According to r2SCAN+SOC, neutral Ti on the Ga site in Ti2GaC [R-3m] (28-atom cell, from the pure elements) (remark: doubtful: it includes the strain energy of another functional's geometry) has a ΔEf of 1.60 eV.